Computed values

Crystal & System & Method & Remark & Work of adhesion (between the lower Nb and the upper Mo) [J/m²] \\
\hline
bcc Nb(110) / bcc Mo(110) junction & listed from the bottom up, strained by up to 2.4%, close-packed rows parallel & r²SCAN & this method missed its lab check; an idealized interface & 5.58 \\